DFT results

PET-OMat-S (machine-learned potential) run on NiPd (P-3m1), -1.5% uniaxial strain along [1-100] finished: E(ε) − E(0) = 1.513 meV atom⁻¹, uniaxial stress (+ tensile, − compressive) = -2.397 GPa
LDA run on Sr6PbSnO2 (P4/mmm), [100] axis strained uniaxially by +2% finished: E(ε) − E(0) = 2.802 meV atom⁻¹, uniaxial stress (+ tensile, − compressive) = 1.778 GPa
MACE-MPA-0 (machine-learned potential) run on TaNbV2O10 (Pm), [010] axis strained uniaxially by +2% finished: E(ε) − E(0) = 2.972 meV atom⁻¹, uniaxial stress (+ tensile, − compressive) = 3.499 GPa
PBEsol run on Li4AuCuSb2 (R3m), under biaxial strain of +1% in the (0001) plane finished: E(ε) − E(0) = 1.461 meV atom⁻¹, average of the two in-plane principal stresses (tension taken as positive) = 1.432 GPa